{"formula": "Hf2Se3Te", "sg": "P2_1/m, no. 11", "case": "neutral interstitial O, simulation box of 24 atoms", "xc": "PBE", "calculated E_LUMO − E_HOMO [eV]": 0.016}